| Formula | Symmetry | System | Method | Remark | Result |
|---|---|---|---|---|---|
| Mg2Hg2S3Se | Cmm2 | - | MACE-MPA-0 (machine-learned potential) | - | lowest optical phonon at the zone centre (negative if imaginary) 18.83 cm⁻¹ |
| MgZnIn | C2/m | - | PET-OMAD-S (machine-learned potential) | - | lowest optical phonon at the zone centre (negative if imaginary) 69.64 cm⁻¹ |
| NbCu2Al | Fm-3m, cubic | - | PBEsol | - | lowest optical phonon at the zone centre (negative if imaginary) 144.5 cm⁻¹ |
| Cu5S4Te | I-4, tetragonal | - | MACE-MPA-0 (machine-learned potential) | - | lowest optical phonon at the zone centre (negative if imaginary) 66.56 cm⁻¹ |
| Sn4TeS7 | P3m1, trigonal | (0001) in-plane biaxial strain of +1.5% | MACE-MPA-0+D3(BJ) (machine-learned potential) | - | lowest optical phonon at the zone centre (negative if imaginary) 66.30 cm⁻¹ |
| WPt4Ag3 | I4/mmm, tetragonal | - | EAM (force field) | - | lowest optical phonon at the zone centre (negative if imaginary) 66.82 cm⁻¹ |
| Mg2Pb2P3As | C2, monoclinic | - | PET-MAD-S 1.6 (machine-learned potential) | - | lowest optical phonon at the zone centre (negative if imaginary) 58.55 cm⁻¹ |
| Zr2Hf4TaMoGe4 | I4mm, tetragonal | - | r2SCAN | - | lowest optical phonon at the zone centre (negative if imaginary) 38.66 cm⁻¹ |
| GaB2P3 | Imm2, orthorhombic | - | PET-MAD-S 1.6 (machine-learned potential) | - | lowest optical phonon at the zone centre (negative if imaginary) 159.9 cm⁻¹ |
| La4TaAs2Te | P2/m | - | PET-MAD-S 1.6 (machine-learned potential) | - | lowest optical phonon at the zone centre (negative if imaginary) -71.07 cm⁻¹ |
| Y3La3Ta2O14 | C2, monoclinic | - | MACE-MPA-0 (machine-learned potential) | - | lowest optical phonon at the zone centre (negative if imaginary) 75.99 cm⁻¹ |
| Sc2MnIr2NiAl2 | P-4m2, tetragonal | - | r2SCAN | doubtful | lowest optical phonon at the zone centre (negative if imaginary) 93.66 cm⁻¹ |
| V2AlN | P6_3/mmc, hexagonal | - | PET-OMat-S (machine-learned potential) | - | lowest optical phonon at the zone centre (negative if imaginary) 95.10 cm⁻¹ |
| Pd8AgAu | P2/m | - | EAM (force field) | - | lowest optical phonon at the zone centre (negative if imaginary) 45.06 cm⁻¹ |
| C18H12N2O2 | C2, monoclinic | at a pressure of 6 GPa | rVV10 | - | lowest optical phonon at the zone centre (negative if imaginary) 72.86 cm⁻¹ |
| Y3Ni2Au3 | P-62m | - | MACE-MPA-0 (machine-learned potential) | - | lowest optical phonon at the zone centre (negative if imaginary) 69.66 cm⁻¹ |
| Mo3Co3Ag2 | Pmm2 | - | PBEsol | - | lowest optical phonon at the zone centre (negative if imaginary) 63.15 cm⁻¹ |
| C4H12Br4CuN2 | C2/c, monoclinic | - | HSE06+D3 | - | lowest optical phonon at the zone centre (negative if imaginary) 16.23 cm⁻¹ |
| TiGeSi2O8 | P3 | - | PET-OMAD-S (machine-learned potential) | - | lowest optical phonon at the zone centre (negative if imaginary) -38.10 cm⁻¹ |
| RbZn4As3 | P4/mmm, tetragonal | (001) in-plane biaxial strain of +0.5% | PBEsol | doubtful: differences from other cells or methods may come from unequal k-meshes, smearings or other settings | lowest optical phonon at the zone centre (negative if imaginary) 10.41 cm⁻¹ |
| Co2In3 | P-3m1, trigonal | - | r2SCAN | doubtful | lowest optical phonon at the zone centre (negative if imaginary) 93.31 cm⁻¹ |
| Y3Au2Ag3 | P-62m, hexagonal | - | SevenNet-l3i5 (machine-learned potential) | - | lowest optical phonon at the zone centre (negative if imaginary) 56.30 cm⁻¹ |
| GaAlPAs | Pmm2, orthorhombic | (001) in-plane biaxial strain of -1% | PBEsol | - | lowest optical phonon at the zone centre (negative if imaginary) 91.45 cm⁻¹; mean electronic relative permittivity 10.32; long-wavelength refractive index (mean over directions) 3.213 |
| Ni2AlB2 | Cmmm | - | PBEsol | - | lowest optical phonon at the zone centre (negative if imaginary) 146.3 cm⁻¹ |